Simulation summary

Cu3MgFe2O8 (R-3m), (11-20) surface by r2SCAN → E_surf 1.30 J/m^2
ZrTiAs (I4/mmm), (114) surface by r2SCAN → E_surf 1.90 J/m^2
Cs3HSe2O8(201) slab (No. 12) by r2SCAN → E_surf 0.19 J/m^2
Th3Cr2N6(107) slab (No. 139) by r2SCAN → E_surf 1.61 J/m^2
SnZn2Zr(001) slab (No. 123) by r2SCAN → E_surf 1.22 J/m^2
Lu2BaTe4(111) slab (No. 62) by PBEsol → E_surf 0.60 J/m^2
HAsO3 (P21/c), (110) surface by r2SCAN+rVV10 → E_surf 0.17 J/m^2
V4Al2CN (P-3m1), (10-11) surface by r2SCAN → E_surf 2.34 J/m^2
Ti4CN(001) slab (No. 14) by r2SCAN → E_surf 2.79 J/m^2
Cd2ZnTe3 (Cc), (22-1) surface by r2SCAN+rVV10 → E_surf 0.49 J/m^2
ZnMn2Ti3P6O24(10-14) slab (No. 146) by r2SCAN (remark: may be polar) → E_surf 0.68 J/m^2
Zr2S3(131) slab (No. 12) by r2SCAN → E_surf 0.61 J/m^2
C2Te2F6(101) slab (No. 14) by r2SCAN+D4 → E_surf 0.09 J/m^2
Gd2MoO6 (C2/c), (241) surface by r2SCAN → E_surf 0.97 J/m^2
Heusler MnCo2Si(100) slab by r2SCAN → E_surf 2.63 J/m^2
ThSi (Pnma), (211) surface by PBEsol → E_surf 1.39 J/m^2
NaSi2N3(110) slab (No. 36) by r2SCAN+rVV10 → E_surf 1.74 J/m^2
magnesium orthotellurate (Mg3TeO6) (No. 148), (14-50) face by r2SCAN → E_surf 1.49 J/m^2
gallium monoxide (GaO) (No. 44), (121) face by r2SCAN → E_surf 1.14 J/m^2
Ni9Mg2La(01-15) slab (No. 166) by r2SCAN → E_surf 1.78 J/m^2
Cu2LiPS4(101) slab (No. 121) by r2SCAN (remark: may be polar) → E_surf 0.59 J/m^2
Fe5Co6Ge (Immm), (123) surface by r2SCAN → E_surf 2.44 J/m^2
Ni4MgLa(331) slab (No. 216) by r2SCAN → E_surf 1.48 J/m^2
Al3NiZr2(20-25) slab (No. 166), nonmagnetic calculation by PBEsol → E_surf 2.13 J/m^2